First-principles data

The (010) surface plane of hafnium dioxide (space group P2<sub>1</sub>2<sub>1</sub>2) (film thickness 5.1 Å) was studied in HSE06@PBE, where its ionization potential (IP) equals 5.15 eV.